Crystal & Space group & System & Method & Remark & Conduction band minimum below the vacuum level [eV] \\
\hline
rhombohedral ZrCaO$_3$(11$\bar{2}$0) slab & R3c & 5.6 Å film & HSEsol & - & 1.78 \\
monoclinic BiAuBaSe$_3$(0 1 0) slab & P2$_1$/m & 6.4 Å film & GGA-PBEsol & doubtful: the cells may differ in a second way, such as a distortion that only some of them made, so their differences needn't come from the stated change & 3.54 \\